Calculated properties

Crystal & Space group & System & Method & Remark & m$_e$* [m_0] \\
\hline
sinoite (Si$_2$N$_2$O) & - & uniaxial [100] strain of -2% & SCAN & - & 0.45 \\
Ba1 Hf1 O6 Sn1 Sr1 & F-43m & - & SCAN & - & 0.36 \\
Ba1 O6 Pb1 Ti2 & Pmm2 & uniaxial [001] strain of -2% & r2SCAN & doubtful & 0.72 \\
Li2 Nb1 O6 Ta1 & C2 & - & PBE & doubtful & 4.18 \\